formula & space group & case & theory & computed band gap [eV] \\
\hline
In$_{2}$GaP$_{3}$ & P3m1 & (0001)-plane biaxial strain: +2%, cell clamped out of plane & WC & 0.21 \\
PbSnTe$_{2}$ & Pmm2 & - & GGA-PBE & 0.22 \\